First-principles data

formula & space group & method & remark & result \\
\hline
Rb$_{3}$VSe$_{4}$ & I-43m, no. 217 & DFT-LDA & doubtful: the cell is unstable against strain in DFT & elastic modulus C$_{11}$ 44.99 GPa; elastic modulus C$_{12}$ 6.79 GPa; elastic modulus C$_{44}$ -6.84 GPa \\
ScIn2GaN4 & C2/m & DFT (PBEsol) & doubtful & ε(0) 64.9 \\